Calculated properties

Crystal & Space group & System & Functional & Result \\
\hline
scheelite-type zirconium orthogermanate & - & +2.25% uniaxial strain along [001] & rigid-ion Morse (force field) & energy relative to the unstrained cell 5.075 meV/atom; uniaxial stress, positive in tension 6.550 GPa \\
ScInAlN3 & P3m1 & +0.5% biaxial strain in the (0001) plane & PBEsol & energy relative to the unstrained cell 0.733 meV/atom; mean in-plane stress, positive in tension 2.421 GPa \\
W$_{5}$Co$_{2}$MnNi$_{2}$ & P4/mmm & - & PBE & density of states within about 0.2 eV of the Fermi level 1.155 states/eV per atom \\
BiSbSe$_{3}$ & R3m & - & r2SCAN+D3(BJ) & hole mass (harmonic mean over directions) 0.243 m_e; shear modulus (Hill average) 21.69 GPa; Young's modulus (Hill average) 53.93 GPa; elastic constant C11 88.70 GPa; elastic constant C12 25.38 GPa \\